First-principles data

With r2SCAN, we obtain for ScZrPd (space group #63) a size of the Zr NMR quadrupolar coupling CQ of 35.2 MHz, a maximum zirconium nuclear quadrupole resonance (NQR) frequency of 10.3 MHz, a Vzz(Pd) of 3.71 ×10²¹ V/m², a ηQ(Pd) of 0.54, a size of the Pd NMR quadrupolar coupling CQ of 59.1 MHz and a maximum palladium nuclear quadrupole resonance (NQR) frequency of 16.9 MHz.
Calculations on ScRhCuZn (space group I-4m2) with r2SCAN yield a size of the Zn NMR quadrupolar coupling CQ of 6.29 MHz and a maximum zinc nuclear quadrupole resonance (NQR) frequency of 1.89 MHz.
With r2SCAN, we obtain for Sc2MnGa5 (space group #139) a size of the Mn NMR quadrupolar coupling CQ of 11.4 MHz and a maximum manganese nuclear quadrupole resonance (NQR) frequency of 3.40 MHz.
Calculations on Cs2TcCl2F4 (space group #12) with r2SCAN+rVV10 yield a size of the Tc NMR quadrupolar coupling CQ of 22.3 MHz, a maximum technetium nuclear quadrupole resonance (NQR) frequency of 3.68 MHz, a Vzz(Cl) of 14.2 ×10²¹ V/m², a ηQ(Cl) of 0.06, a size of the Cl NMR quadrupolar coupling CQ of 28.1 MHz and a maximum chlorine nuclear quadrupole resonance (NQR) frequency of 14.1 MHz.
Calculations on ordered Sr0.5Ca0.5Ni5 (space group #47) with r2SCAN yield a size of the Ca NMR quadrupolar coupling CQ of 2.41 MHz and a maximum calcium nuclear quadrupole resonance (NQR) frequency of 0.517 MHz.
Calculations on TiTaCu2Si4 (space group #99) with r2SCAN yield a size of the Ta NMR quadrupolar coupling CQ of 483 MHz, a maximum tantalum nuclear quadrupole resonance (NQR) frequency of 104 MHz, a Vzz(Cu) of 1.53 ×10²¹ V/m², a ηQ(Cu) of 0.21, a size of the Cu NMR quadrupolar coupling CQ of 8.12 MHz and a maximum copper nuclear quadrupole resonance (NQR) frequency of 4.09 MHz.
With r2SCAN+rVV10, we obtain for Pr2Ni2I (space group #63) a size of the I NMR quadrupolar coupling CQ of 212 MHz and a maximum iodine nuclear quadrupole resonance (NQR) frequency of 63.5 MHz.
With r2SCAN, we obtain for ZrMnAl (space group #74) a size of the Mn NMR quadrupolar coupling CQ of 19.8 MHz, a maximum manganese nuclear quadrupole resonance (NQR) frequency of 5.44 MHz, a Vzz(Al) of -1.30 ×10²¹ V/m², a ηQ(Al) of 0.72, a size of the Al NMR quadrupolar coupling CQ of 4.62 MHz and a maximum aluminum nuclear quadrupole resonance (NQR) frequency of 1.28 MHz.
Calculations on CuZrF6 (space group #139) with r2SCAN+U yield a size of the Zr NMR quadrupolar coupling CQ of 23.4 MHz and a maximum zirconium nuclear quadrupole resonance (NQR) frequency of 7.03 MHz.
Calculations on Tl4OBrCl (space group #11) with r2SCAN+rVV10 yield a size of the Br NMR quadrupolar coupling CQ of 40.1 MHz, a maximum bromine nuclear quadrupole resonance (NQR) frequency of 21.3 MHz, a Vzz(Cl) of 1.31 ×10²¹ V/m², a ηQ(Cl) of 0.29, a size of the Cl NMR quadrupolar coupling CQ of 2.59 MHz and a maximum chlorine nuclear quadrupole resonance (NQR) frequency of 1.31 MHz.
With r2SCAN, we obtain for BaIn2Ge2 (space group #164) a size of the In NMR quadrupolar coupling CQ of 49.7 MHz, a maximum indium nuclear quadrupole resonance (NQR) frequency of 8.28 MHz, a Vzz(Ge) of -1.88 ×10²¹ V/m², a ηQ(Ge) of 0.00, a size of the Ge NMR quadrupolar coupling CQ of 8.92 MHz and a maximum germanium nuclear quadrupole resonance (NQR) frequency of 1.49 MHz.
Calculations on Sr2CuTiS5 (space group Cmc21) with r2SCAN yield a size of the Ti NMR quadrupolar coupling CQ of 23.2 MHz and a maximum titanium nuclear quadrupole resonance (NQR) frequency of 4.93 MHz.